Calculated properties

1. pre-reaction complex of the gas-phase protolysis IrCl₃ + HN(CH₃)₂ → Ir(N(CH₃)₂)Cl₂ + HCl, on the triplet surface: r2SCAN-D4//ωB97X-D3(BJ) (remark: not checked against measurements; strong spin-orbit coupling is left out) enthalpy change from the free reactants at 298 K -186.7 kJ mol⁻¹
2. reactant complex of the gas-phase reaction CoCp(CO) + Si(OH)3(Si(OH)3) → Co(Si(OH)3)2Cp(CO), triplet; second reactant: a molecular model of an oxygen vacancy, which is an Si-Si bond; surface modeled: silica: r2SCAN-D4//ωB97X-D3(BJ) (remark: not checked against measurements) enthalpy change from the free reactants at 298 K -49.8 kJ mol⁻¹
3. the reactant complex of the gas-phase protolysis Ti(NH2)2I2 + NH3 → Ti(NH2)3I + HI, singlet: r2SCAN-D4//ωB97X-D3(BJ) (remark: not checked against measurements) enthalpy change from the free reactants at 298 K -59.4 kJ mol⁻¹
4. reactant complex of the gas-phase ligand exchange Co(tmeda)Cl2 + Al(CH3)3 → Co(tmeda)(CH3)Cl + Al(CH3)2Cl, quartet; tmeda: tetramethylethylenediamine: PW6B95-D3(BJ)//ωB97X-D3(BJ) (remark: not checked against measurements) enthalpy change from the free reactants at 298 K -74.7 kJ mol⁻¹
5. reactant complex of the gas-phase abstraction Mo((CH3)3CN)2Cl2 + SiCl3 → Mo((CH3)3CN)2Cl + SiCl4, spin-1/2 state: r2SCAN-D4//ωB97X-D3(BJ) (remark: not checked against measurements) enthalpy change from the free reactants at 298 K -32.1 kJ mol⁻¹
6. the product complex of the gas-phase reaction Hf(CH3O)(MeCp)2(CH3) + HOSiH2OSiH2OH → Hf(OSiH2OSiH2OH)(CH3O)(MeCp)(CH3) + MeCpH, singlet; path: direct proton transfer from the second OH; second reactant: a molecular model of a pair of neighbouring silanols; surface modeled: silica; MeCpH: 1-methylcyclopentadiene: r2SCAN-D4//ωB97X-D3(BJ) (remark: not checked against measurements) enthalpy change from the free reactants at 298 K -80.3 kJ mol⁻¹
7. an intermediate of the gas-phase ligand exchange Cu(hfac)(cod) + AlH3 → CuH(cod) + AlH2(hfac), singlet, with both the old and the new bonds; cod: 1,5-cyclooctadiene, hfac: hexafluoroacetylacetonate: r2SCAN-D4//ωB97X-D3(BJ) (remark: not checked against measurements) enthalpy change from the free reactants at 298 K -140.0 kJ mol⁻¹
8. reactant complex of the gas-phase ligand exchange Ru(CH3)Cp(CO)2 + Zn(C2H5)2 → Ru(C2H5)Cp(CO)2 + Zn(C2H5)(CH3), multiplicity: singlet: r2SCAN-D4//ωB97X-D3(BJ) (remark: not checked against measurements) enthalpy change from the free reactants at 298 K -16.1 kJ mol⁻¹
9. product complex of the gas-phase ligand exchange Cu(P(CH3)3)(acac) + SiH2Cl2 → Cu(P(CH3)3)Cl + SiH2ClOC(CH3)(CHC(CH3)(O)), singlet; acac: acetylacetonate: ωB97M-V//ωB97X-D3(BJ) (remark: not checked against measurements) enthalpy change from the free reactants at 298 K -94.5 kJ mol⁻¹
10. the reactant complex of the gas-phase reaction CoCp2 + Si(OCH3)(OSiH3)3 → Co(CH3O)Cp + Si(OSiH3)3(cyclo[CHCHCHCHCH]), doublet; second reactant: a molecular model of a methoxy group; surface modeled: silica: PW6B95-D3(BJ)//ωB97X-D3(BJ) (remark: not checked against measurements) enthalpy change from the free reactants at 298 K -24.1 kJ mol⁻¹
11. pre-reaction complex of the gas-phase protolysis PtF₆ + CH₃CH(CH₃)OH → Pt(CH₃CH(CH₃)O)F₅ + HF, on the triplet surface: r2SCAN-D4//ωB97X-D3(BJ) (remark: not checked against measurements; strong spin-orbit coupling is left out) enthalpy change from the free reactants at 298 K -113.2 kJ mol⁻¹
12. pre-reactive complex for the protonolysis reaction TaClF₄ + HCl → TaCl₂F₃ + HF in the gas phase, multiplicity: singlet: PBE0-D3(BJ)//ωB97X-D3(BJ) (remark: not checked against measurements) enthalpy change from the free reactants at 298 K -23.9 kJ mol⁻¹
13. reactant complex of the gas-phase ligand exchange NiCl2 + SiH3N(CH3)2 → Ni(N(CH3)2)Cl + SiH3Cl, on the triplet surface: ωB97M-V//ωB97X-D3(BJ) (remark: not checked against measurements) enthalpy change from the free reactants at 298 K -121.2 kJ mol⁻¹
14. the product complex of the gas-phase protolysis MoH(O)2Cl + H2 → MoH2(O)2 + HCl, singlet: ωB97M-V//ωB97X-D3(BJ) (remark: not checked against measurements) enthalpy change from the free reactants at 298 K 107.1 kJ mol⁻¹
15. precursor complex for the gas-phase RuF₅ + SiCl₂ → Ru(SiCl₂F)F₄ insertion, S = 3/2: PBE0-D3(BJ)//ωB97X-D3(BJ) (remark: not checked against measurements) enthalpy change from the free reactants at 298 K -152.7 kJ mol⁻¹
16. the reactant complex of the gas-phase protolysis RhF6 + CH3OH → Rh(CH3O)F5 + HF, quartet: ωB97M-V//ωB97X-D3(BJ) (remark: not checked against measurements) enthalpy change from the free reactants at 298 K -156.1 kJ mol⁻¹
17. the product complex of the gas-phase abstraction Al(CH3)2Cl + NH2 → Al(CH2)(CH3)Cl + NH3, doublet: ωB97M-V//ωB97X-D3(BJ) (remark: not checked against measurements) enthalpy change from the free reactants at 298 K -143.1 kJ mol⁻¹
18. pre-reaction complex of the gas-phase protolysis RhCl₃ + CH₃CH(CH₃)OH → Rh(CH₃CH(CH₃)O)Cl₂ + HCl, multiplicity: singlet: PBE0-D3(BJ)//ωB97X-D3(BJ) (remark: not checked against measurements; a ground state's spin is unsure) enthalpy change from the free reactants at 298 K -109.0 kJ mol⁻¹
19. the product complex of the gas-phase abstraction Ni(tmeda)Cl2 + NH2 → Ni(CH3N(CH3)CH2CHN(CH3)CH3)Cl2 + NH3, doublet; tmeda: tetramethylethylenediamine: PW6B95-D3(BJ)//ωB97X-D3(BJ) (remark: not checked against measurements; spin-contaminated) enthalpy change from the free reactants at 298 K -142.0 kJ mol⁻¹
20. pre-reactive complex for the protonolysis reaction Al(CH₃)₃ + CH₃SH → Al(CH₃S)(CH₃)₂ + CH₄ in the gas phase, multiplicity: singlet: PW6B95-D3(BJ)//ωB97X-D3(BJ) (remark: not checked against measurements) enthalpy change from the free reactants at 298 K -56.8 kJ mol⁻¹
21. reactant complex of the gas-phase oxidative addition Rh(Me-amd)(CO)₂ + CH₃OH → RhH(Me-amd)(CH₃O)(CO)₂ (Me-amd = N,N'-dimethylacetamidinate), singlet; Me-amd: N,N'-dimethylacetamidinate: r2SCAN-D4//ωB97X-D3(BJ) (remark: not checked against measurements) enthalpy change from the free reactants at 298 K -27.6 kJ mol⁻¹
22. product complex of the vapor-phase ligand redistribution Ni(CH₂CHCH₂)₂ + SiCl(CH₃)₃ → Ni(CH₂CHCH₂)Cl + Si(CH₂CHCH₂)(CH₃)₃, multiplicity: singlet: PW6B95-D3(BJ)//ωB97X-D3(BJ) (remark: not checked against measurements) enthalpy change from the free reactants at 298 K -5.4 kJ mol⁻¹
23. product complex of the gas-phase protolysis TaCp(CO)4 + HCOOH → Ta(HCOO)(CO)4 + CpH, multiplicity: singlet: PW6B95-D3(BJ)//ωB97X-D3(BJ) (remark: not checked against measurements) enthalpy change from the free reactants at 298 K 88.3 kJ mol⁻¹
24. product complex of the gas-phase ligand exchange Hf(N(CH3)2)4 + Al(CH3)2Cl → Hf(N(CH3)2)3Cl + Al(N(CH3)2)(CH3)2, multiplicity: singlet: PW6B95-D3(BJ)//ωB97X-D3(BJ) (remark: not checked against measurements) enthalpy change from the free reactants at 298 K -217.3 kJ mol⁻¹
25. intermediate in the gas-phase ligand metathesis WH₃F₃ + BH₃ → WH₄F₂ + BH₂F, singlet, with both the reactant and the product bonds: PBE0-D3(BJ)//ωB97X-D3(BJ) (remark: not checked against measurements) enthalpy change from the free reactants at 298 K -109.3 kJ mol⁻¹
26. reactant complex of the gas-phase abstraction Mo((CH3)3CN)2(N(CH3)2)2 + CH3 → Mo((CH3)3CN)2(CH3NCH2)(N(CH3)2) + CH4, spin-1/2 state: r2SCAN-D4//ωB97X-D3(BJ) (remark: not checked against measurements) enthalpy change from the free reactants at 298 K -8.4 kJ mol⁻¹
27. reactant-side complex (gas-phase oxidative addition, MoI₄ + Si₂H₆ → Mo(SiH₃)₂I₄), on the triplet surface: PBE0-D3(BJ)//ωB97X-D3(BJ) (remark: not checked against measurements) enthalpy change from the free reactants at 298 K -13.3 kJ mol⁻¹
28. association complex formed by BH₂Br and AlH₃ in the gas phase before they exchange ligands to yield BH₃ and AlH₂Br, multiplicity: singlet: PBE0-D3(BJ)//ωB97X-D3(BJ) (remark: not checked against measurements) enthalpy change from the free reactants at 298 K -139.9 kJ mol⁻¹
29. intermediate in the gas-phase ligand metathesis MoBr₄ + Al(CH₃)₃ → Mo(CH₃)Br₃ + Al(CH₃)₂Br, spin triplet, original bonds retained alongside the new ones: PW6B95-D3(BJ)//ωB97X-D3(BJ) (ωB97X-V for some structures) (remark: not checked against measurements) enthalpy change from the free reactants at 298 K -80.8 kJ mol⁻¹
30. the reactant complex of the gas-phase oxidative addition Ru(CH2CHCH2)2 + N2H4 → Ru(CH2CHCH2)2(NH2)2, singlet: PBE0-D3(BJ)//ωB97X-D3(BJ) (remark: not checked against measurements) enthalpy change from the free reactants at 298 K -104.8 kJ mol⁻¹
31. reactant complex of the gas-phase ligand exchange Ni(dmap)2 + AlH3 → NiH(dmap) + AlH2(dmap), singlet; dmap: 1-dimethylamino-2-propoxide: PBE0-D3(BJ)//ωB97X-D3(BJ) (remark: not checked against measurements; spin-contaminated) enthalpy change from the free reactants at 298 K -172.4 kJ mol⁻¹
32. reactant complex of the gas-phase protolysis Ir(acac)(cod) + HN(CH3)2 → Ir(N(CH3)2)(cod) + Hacac, singlet; Hacac: acetylacetone (enol), acac: acetylacetonate, cod: 1,5-cyclooctadiene: ωB97M-V//ωB97X-D3(BJ) (remark: not checked against measurements) enthalpy change from the free reactants at 298 K -24.5 kJ mol⁻¹